Computed values

Calculations on the oxygen–oxygen complex (O_{i}–O_{i}) in α-quartz silica (P3_221, No. 154) (lowest-energy configuration for each charge state) with HSE06 (remark: not checked against measurements) yield a relaxation volume at charge -2, Fermi level at the top of the valence band of 35.7 Å³, a trace of the relaxation volume tensor for q = -2, EF at the CBM of 2.0 Å³, a dE_f/dε_∥ ((001) biaxial strain, tension positive, charge state -2, EF = E_VBM) of -147 meV/%, a strain sensitivity of the defect formation energy under [100] uniaxial tensile stress, signed minimum over orientations (q = -2, Fermi level at VBM) of -104 meV/% and a strain coefficient of the formation energy (tension positive) for uniaxial loading along [100] with free lateral relaxation, most positive over orientations, charge -2, Fermi level at EV of -40 meV/%.

Calculations on a vacancy on the aluminum sublattice (V_{Al}) in Al4Ca (I4/mmm, No. 139) (multiplicity 4, site-symmetry group -4m2) with r²SCAN yield an Ω_rel (supercell size: 125 sites) of -22.1 Å³.

Calculations on an interstitial zirconium atom (Zr_{i}) in baddeleyite-type hafnium oxide (ground-state configuration along the migration path) with r²SCAN (remark: a rival form or path lies close; not checked against measurements) yield a relaxation volume at charge +2, Fermi level at the top of the valence band of 11.2 Å³ and a trace of the relaxation volume tensor for q = +2, EF at the CBM of 12.9 Å³.

With r²SCAN, we obtain for the carbon–fluorine complex (C_{Ge}–F_{i}) in diamond-cubic germanium (lowest-energy configuration for each charge state) a relaxation volume at charge +1, Fermi level at the top of the valence band of -9.2 Å³, a trace of the relaxation volume tensor for q = +1, EF at the CBM of -1.7 Å³, a min. slope of formation energy vs. (001) biaxial tensile strain across orientational variants of the defect, q = +1, EF = VBM of 31 meV/%, a largest (most positive) strain derivative of the formation energy among defect orientations, (001) biaxial tension, charge state +1, Fermi level at the valence band maximum of 65 meV/%, a strain sensitivity of the defect formation energy under [110] uniaxial tensile stress, signed minimum over orientations (q = +1, Fermi level at VBM) of -25 meV/% and a strain coefficient of the formation energy (tension positive) for uniaxial loading along [110] with free lateral relaxation, most positive over orientations, charge +1, Fermi level at EV of 65 meV/%.

With DD-r2SCAN, we obtain for interstitial N in beta-Si3N4 (P63/m) (in its lowest form at each charge) (remark: not checked against measurements) a relaxation volume at charge +1, Fermi level at the top of the valence band of 11.6 Å³, a trace of the relaxation volume tensor for q = +1, EF at the CBM of 13.9 Å³, a dE_f/dε_∥ ((001) biaxial strain, tension positive, charge state +1, EF = E_VBM) of -440 meV/%, a strain sensitivity of the defect formation energy under [100] uniaxial tensile stress, signed minimum over orientations (q = +1, Fermi level at VBM) of -173 meV/% and a strain coefficient of the formation energy (tension positive) for uniaxial loading along [100] with free lateral relaxation, most positive over orientations, charge +1, Fermi level at EV of -50 meV/%.

Calculations on a substitutional rhodium impurity (Rh_{Ru}) in hcp ruthenium with GGA-PBEsol (remark: this method missed its lab check) yield a trace of the relaxation volume tensor of 0.1 Å³, a strain derivative of the formation energy under tensile biaxial strain in the (001) plane of -1 meV/% and a strain derivative of the defect formation energy under uniaxial tension along [100] of 0 meV/%.

With r²SCAN, we obtain for an interstitial chlorine atom (Cl_{i}) in TaN (tantalum nitride) (P-62m, No. 189) (lowest-energy site, Cl kicks out N and occupies its site, Cl coordinated by 5 Ta and 3 N, host N displaced off-lattice) (remark: rough, from a coarse k-mesh) a trace of the relaxation volume tensor of 17.1 Å³.

With GGA-PBEsol, we obtain for zirconium incorporated on the aluminum sublattice (Zr_{Al}) in B2 nickel monoaluminide (remark: not checked against measurements) a trace of the relaxation volume tensor of 9.8 Å³, a strain derivative of the formation energy under tensile biaxial strain in the (001) plane of -73 meV/% and a strain derivative of the defect formation energy under uniaxial tension along [100] of -22 meV/%.

Calculations on carbon incorporated on the oxygen sublattice (C_{O}) in monoclinic zirconia (P2_1/c, No. 14) (lowest-energy configuration for each charge state) with r²SCAN (remark: not checked against measurements) yield a relaxation volume at charge -2, Fermi level at the top of the valence band of 10.1 Å³, a trace of the relaxation volume tensor for q = -2, EF at the CBM of 9.9 Å³, a dE_f/dε_∥ ((001) biaxial strain, tension positive, charge state -2, EF = E_VBM) of -156 meV/% and a rate of change of formation energy with axial tensile strain, stress applied along [100] only, charge -2, electron chemical potential at the valence band maximum of -134 meV/%.

With r²SCAN, we obtain for titanium incorporated on the germanium sublattice (Ti_{Ge}) in tetragonal germanium dioxide (lowest-energy configuration for each charge state) (remark: not checked against measurements) a relaxation volume at charge -1, Fermi level at the top of the valence band of 6.3 Å³ and a trace of the relaxation volume tensor for q = -1, EF at the CBM of -1.9 Å³.

With DD-r2SCAN, we obtain for Cr on Si's site in zinc-blende SiGe (F-43m) (an ordered alloy, in its lowest form at each charge) (remark: not checked against measurements) a relaxation volume at charge -1, Fermi level at the top of the valence band of 5.1 Å³, a trace of the relaxation volume tensor for q = -1, EF at the CBM of 7.8 Å³, a min. slope of formation energy vs. (001) biaxial tensile strain across orientational variants of the defect, q = -1, EF = VBM of -78 meV/%, a largest (most positive) strain derivative of the formation energy among defect orientations, (001) biaxial tension, charge state -1, Fermi level at the valence band maximum of -15 meV/%, a strain sensitivity of the defect formation energy under [110] uniaxial tensile stress, signed minimum over orientations (q = -1, Fermi level at VBM) of -84 meV/% and a strain coefficient of the formation energy (tension positive) for uniaxial loading along [110] with free lateral relaxation, most positive over orientations, charge -1, Fermi level at EV of 9 meV/%.

Calculations on an oxygen interstitial (O_{i}) in cubic yttrium oxide (Ia-3, No. 206) (lowest-energy configuration for each charge state) with HSE06 (remark: not checked against measurements) yield a relaxation volume at charge -2, Fermi level at the top of the valence band of 11.2 Å³, a trace of the relaxation volume tensor for q = -2, EF at the CBM of 1.9 Å³, a dE_f/dε_∥ ((001) biaxial strain, tension positive, charge state -2, EF = E_VBM) of -106 meV/%, a strain sensitivity of the defect formation energy under [110] uniaxial tensile stress, signed minimum over orientations (q = -2, Fermi level at VBM) of -55 meV/% and a strain coefficient of the formation energy (tension positive) for uniaxial loading along [110] with free lateral relaxation, most positive over orientations, charge -2, Fermi level at EV of -30 meV/%.

With DD-r2SCAN, we obtain for the copper–vacancy complex (Cu_{Zn}–V_{O}) in wurtzite zinc oxide (P6_3mc, No. 186) (lowest-energy configuration for each charge state) (remark: not checked against measurements) a relaxation volume at charge +2, Fermi level at the top of the valence band of 12.9 Å³, a trace of the relaxation volume tensor for q = +2, EF at the CBM of 17.8 Å³, a dE_f/dε_∥ ((001) biaxial strain, tension positive, charge state +2, EF = E_VBM) of -209 meV/%, a strain sensitivity of the defect formation energy under [100] uniaxial tensile stress, signed minimum over orientations (q = +2, Fermi level at VBM) of -70 meV/% and a strain coefficient of the formation energy (tension positive) for uniaxial loading along [100] with free lateral relaxation, most positive over orientations, charge +2, Fermi level at EV of -51 meV/%.

With RPBE, we obtain for an interstitial fluorine atom (F_{i}) in rock-salt titanium nitride (ground-state configuration along the migration path) (remark: not checked against measurements) a trace of the relaxation volume tensor of 13.9 Å³.

Calculations on carbon incorporated on the oxygen sublattice (C_{O}) in monoclinic gallium oxide (lowest-energy configuration for each charge state) with HSE06 (remark: not checked against measurements) yield a relaxation volume at charge -1, Fermi level at the top of the valence band of 6.1 Å³ and a trace of the relaxation volume tensor for q = -1, EF at the CBM of -1.3 Å³.

Calculations on beryllium incorporated on the indium sublattice (Be_{In}) in cubic indium oxide (lowest-energy configuration for each charge state) with DD-r2SCAN (remark: not checked against measurements) yield a relaxation volume at charge -1, Fermi level at the top of the valence band of -5.7 Å³, a trace of the relaxation volume tensor for q = -1, EF at the CBM of -11.4 Å³, a min. slope of formation energy vs. (001) biaxial tensile strain across orientational variants of the defect, q = -1, EF = VBM of 38 meV/%, a largest (most positive) strain derivative of the formation energy among defect orientations, (001) biaxial tension, charge state -1, Fermi level at the valence band maximum of 98 meV/%, a strain sensitivity of the defect formation energy under [110] uniaxial tensile stress, signed minimum over orientations (q = -1, Fermi level at VBM) of -25 meV/% and a strain coefficient of the formation energy (tension positive) for uniaxial loading along [110] with free lateral relaxation, most positive over orientations, charge -1, Fermi level at EV of 92 meV/%.

Calculations on an interstitial iron atom (Fe_{i}) in β-silicon carbide (ground-state configuration along the migration path) with HSE06 (remark: not checked against measurements) yield a defect relaxation volume for q = 0 of 9.6 Å³.

With r²SCAN, we obtain for interstitial F next to interstitial H in wurtzite GaN (P63mc) (in its lowest form at each charge) (remark: not checked against measurements) a defect relaxation volume for q = 0 of 12.7 Å³, a dE_f/dε for biaxial strain in the (001) plane, tension positive, q = 0 of -117 meV/%, a strain sensitivity of the defect formation energy under [100] uniaxial tensile stress, signed minimum over orientations (q = 0) of -41 meV/% and a strain derivative of the defect formation energy for uniaxial stress along [100] (tensile strain positive), charge state 0, maximum over defect orientations of -39 meV/%.

With DD-r2SCAN, we obtain for O on N's site next to a vacancy of Si in Si2N2O (Cmc21) (in its lowest form at each charge) (remark: not checked against measurements) a defect relaxation volume for q = 0 of -11.9 Å³.

Calculations on a vacancy of Cu in θ-CuAl2 (I4/mcm) with RPBE (remark: not checked against measurements) yield a trace of the relaxation volume tensor of -6.5 Å³, a strain derivative of the formation energy under tensile biaxial strain in the (001) plane of 46 meV/% and a strain derivative of the defect formation energy under uniaxial tension along [100] of 15 meV/%.

Calculations on tin incorporated on the titanium sublattice (Sn_{Ti}) in rock-salt titanium carbide (Fm-3m, No. 225) with RPBE (remark: not checked against measurements) yield a trace of the relaxation volume tensor of 7.0 Å³, a strain derivative of the formation energy under tensile biaxial strain in the (001) plane of -156 meV/% and a strain derivative of the defect formation energy under uniaxial tension along [100] of -63 meV/%.

Calculations on the germanium–vacancy complex (Ge_{La}–V_{La}) in hexagonal lanthanum oxide (lowest-energy configuration for each charge state) with HSE06 (remark: energies and stresses disagree on it; not checked against measurements) yield a relaxation volume at charge -2, Fermi level at the top of the valence band of 0.9 Å³ and a trace of the relaxation volume tensor for q = -2, EF at the CBM of -0.8 Å³.

With r²SCAN, we obtain for the silicon–vacancy complex (Si_{Al}–V_{O}) in theta-alumina (C2/m, No. 12) (lowest-energy configuration for each charge state) (remark: not checked against measurements) a defect relaxation volume for q = 0 of -2.7 Å³.

Calculations on a substitutional iridium impurity (Ir_{C}) in diamond (carbon) (lowest-energy configuration for each charge state) with DD-r2SCAN yield a relaxation volume at charge -1, Fermi level at the top of the valence band of 14.3 Å³, a trace of the relaxation volume tensor for q = -1, EF at the CBM of 13.4 Å³, a dE_f/dε_∥ ((001) biaxial strain, tension positive, charge state -1, EF = E_VBM) of -749 meV/%, a strain sensitivity of the defect formation energy under [110] uniaxial tensile stress, signed minimum over orientations (q = -1, Fermi level at VBM) of -425 meV/% and a strain coefficient of the formation energy (tension positive) for uniaxial loading along [110] with free lateral relaxation, most positive over orientations, charge -1, Fermi level at EV of -316 meV/%.

Calculations on Ir on Zr's site in rock-salt ZrN (Fm-3m) with GGA-PBEsol (remark: not checked against measurements) yield a trace of the relaxation volume tensor of -3.0 Å³, a strain derivative of the formation energy under tensile biaxial strain in the (001) plane of 82 meV/% and a strain derivative of the defect formation energy under uniaxial tension along [100] of 34 meV/%.

With r²SCAN, we obtain for a rhodium antisite on the silicon site (Rh_{Si}) in RhSi (rhodium silicide) (Pnma, No. 62) an Ω_rel (supercell size: 192 sites) of 4.3 Å³, a separation between the defect atom and its nearest Si neighbour of 2.40 Å, a Δr(Rh), displacement of the defect atom from the site centre of 0.18 Å and a Q_Bader(Rh), defect atom of -0.45 e.

With GGA-PBEsol, we obtain for interstitial Mo in wurtzite AlN (P63mc) (in the lowest form on its migration path) (remark: not checked against measurements) a relaxation volume at charge +2, Fermi level at the top of the valence band of 15.2 Å³ and a trace of the relaxation volume tensor for q = +2, EF at the CBM of 28.4 Å³.

With GGA-PBEsol, we obtain for the tin–vacancy pair (Sn_{Ti}–V_{Ti}) in α-titanium (P6_3/mmc, No. 194) (ground-state configuration along the migration path) (remark: a rival form or path lies close; this method missed its lab check) a trace of the relaxation volume tensor of -2.9 Å³.

With HSE06, we obtain for a vacancy of O in cubic Sc2O3 (Ia-3) (in its lowest form at each charge) (remark: not checked against measurements) a relaxation volume at charge +1, Fermi level at the top of the valence band of 0.6 Å³ and a trace of the relaxation volume tensor for q = +1, EF at the CBM of 1.9 Å³.

Calculations on gallium incorporated on the tin sublattice (Ga_{Sn}) in rutile tin dioxide (P4_2/mnm, No. 136) (lowest-energy configuration for each charge state) with HSE06 (remark: not checked against measurements) yield a relaxation volume at charge -1, Fermi level at the top of the valence band of -3.9 Å³, a trace of the relaxation volume tensor for q = -1, EF at the CBM of -12.7 Å³, a dE_f/dε_∥ ((001) biaxial strain, tension positive, charge state -1, EF = E_VBM) of 34 meV/% and a rate of change of formation energy with axial tensile strain, stress applied along [100] only, charge -1, electron chemical potential at the valence band maximum of 7 meV/%.

Calculations on the aluminum–vacancy pair (Al_{Ir}–V_{Ir}) in face-centered cubic iridium (ground-state configuration along the migration path) with r²SCAN (remark: the same calculation in PBEsol missed its lab check) yield a trace of the relaxation volume tensor of -5.6 Å³.

With r²SCAN, we obtain for interstitial B in Ni3Al (Pm-3m) (most stable site, B next to 6 Ni) (remark: run without spin, though r2SCAN would give the crystal moments; rough, from a coarse k-mesh) a trace of the relaxation volume tensor of 8.5 Å³.